Calculated properties

compound	case	functional	remark	result
O interstitial adjacent to the As-terminated In0.5Ga0.5As(001)/Al2O3 interface	3.1 Å into the In0.5Ga0.5As from interface 1, the upper As-terminated (001) face of In0.5Ga0.5As against Al2O3, bonded to 1 As + 1 Ga at charge 0, bonded to 1 Al + 1 Ga at charge -2	HSE06	one site in one model; one charge is only metastable; not converged with the cell's size; its depth differs with its charge; this method missed its lab check	transition level above valence band of In0.5Ga0.5As (0/-1) 0.78 eV; transition level below conduction band of In0.5Ga0.5As (0/-1) -0.26 eV; transition level above valence band of amorphous Al2O3 (0/-1) 4.85 eV; transition level below conduction band of amorphous Al2O3 (0/-1) 0.59 eV
single arsenic vacancy near the interface of fully strained In0.5Ga0.5As on (001)-oriented InP	d_int = 6.6 Å in In0.5Ga0.5As (interface #1), 1NN shell: 2 Ga, 2 In	TASK	one site in one model; one charge is only metastable; the same calculation in HSE06 missed its lab check	transition level above valence band of In0.5Ga0.5As (+3/+2) -0.24 eV; transition level above valence band of In0.5Ga0.5As (+3/+1) -0.51 eV; transition level above valence band of In0.5Ga0.5As (+2/+1) -0.77 eV